Crystal	Symmetry	Functional	Result
Sc2Te5O13	P-1	r2SCAN+rVV10	mean net atomic charge of Sc from Bader analysis 2.17 e; mean net atomic charge of Te from Bader analysis 2.42 e; mean net atomic charge of O from Bader analysis -1.27 e
CeGaSn2Cl8	P-1	r2SCAN+U	mean net atomic charge of Ce from Bader analysis 2.11 e; mean net atomic charge of Ga from Bader analysis 0.79 e; mean net atomic charge of Sn from Bader analysis 1.36 e; mean net atomic charge of Cl from Bader analysis -0.70 e
Y2AcS4	Cmcm	r²SCAN	occupation n_4d per Y atom 1.9; occupation n_6d per Ac atom 1.8; occupation n_5f per Ac atom 0.4; centroid of the occupied Ac 5f PDOS (EF = 0) -4.50 eV; occupation n_3p per S atom 4.7; centroid of the occupied S 3p PDOS (EF = 0) -4.86 eV
Cr(PO4)F	P-1	r2SCAN+U	electron effective mass me* (12° off the b-axis) 0.63 m0; electron mass 20° off the a-axis 1.6 m0; effective electron mass at 11° to the ab-plane normal 4.7 m0